We ran r2SCAN on substitutional Zr on the Hf site in InMn₄Hf [F4̄3m] (1-in-4 replacement) and found that its electronic density of states near the Fermi level (within about 0.4 eV) is 0.599 states/eV per atom, its degree of spin polarisation around EF is -3.93 %, its net magnetic moment of the simulation cell (spin only) is 52.3 μ_B and its maximum atom-resolved spin moment is 3.656 μ_B. When FeRuLaSi₂(100) [I4̄m2] (t_film = 8.2 Å) is calculated with PBEsol, the electronic density of states near the Fermi level (within about 0.2 eV) is 0.749 states/eV per atom, the degree of spin polarisation around EF is -10.35 % and the maximum atom-resolved spin moment is 2.124 μ_B. We ran PBEsol on a neutral Ba vacancy in Au₃Pt₂Ba [P6/mmm] (36-site supercell) and found that its electronic density of states near the Fermi level (within about 0.4 eV) is 0.500 states/eV per atom. We ran r2SCAN on RhRuZrHf(110) [F4̄3m] (t_film = 9.1 Å) and found that its surface energy σ is 1.8 J m⁻².